Computed values

NbTa2W5 in P-4m2, substitutional Sc on the Nb site (Sc_Nb), 1 in 4 / r2SCAN / substitution energy: 1.23 eV
Hg5SSeTe3 in Cm, Bi substituting for Te (site 3 of 3), 1 in 9 / optB88-vdW (remark: doubtful: it includes the strain energy of another functional's geometry) / substitution energy: 1.00 eV
As3La8NP3 in R-3m, substitutional Se on the P site (Se_P), 1 in 6 / HSE06 / substitution energy: -1.03 eV
GeNi4Sb3Y2 in P-4m2, substitutional Sn on the Sb site (Sn_Sb) (4-fold site), 1 in 12 / r2SCAN / substitution energy: 0.04 eV
CaAl2B2O7 in R32, In substituting for Al, 1 in 8 / HSE06 / substitution energy: 4.74 eV
corundum-type gallium sesquioxide, substitutional Zn on the Ga site (Zn_Ga), 1 in 16 / LDA (remark: doubtful: it includes the strain energy of another functional's geometry) / substitution energy: 3.15 eV
NiAs-type scandium monotelluride, substitutional Sn on the Sc site (Sn_Sc), 1 in 24 / OFR2 (remark: doubtful: it includes the strain energy of another functional's geometry) / substitution energy: 2.93 eV
NZr4 in Pm-3m, substitutional O on the N site (O_N), 1 in 8 / SevenNet-0 (machine-learned potential) / substitution energy: -1.16 eV
C49 zirconium disilicide, substitutional Fe on the Si site (Fe_Si) (next to 2 Si and 6 Zr), 1 in 36 / PET-OMat-S (machine-learned potential) / substitution energy: 1.17 eV
Pt3S2Se8Ta2 in P-1, substitutional Nb on the Ta site (Nb_Ta), 1 in 4 / r²SCAN+rVV10 (remark: doubtful: it includes the strain energy of another functional's geometry) / substitution energy: -0.20 eV
ordered CdS0.625Se0.125Te0.25 in Pmm2, substitutional Mn on the Cd site (Mn_Cd) (site 1 of 6), 1 in 16 / MACE-MPA-0 (machine-learned potential) / substitution energy: 0.30 eV
ordered ZrSn0.5Si0.5Te in P-4m2, substitutional Ta on the Zr site (Ta_Zr), 1 in 8 / PET-OMAD-S (machine-learned potential) / substitution energy: 2.06 eV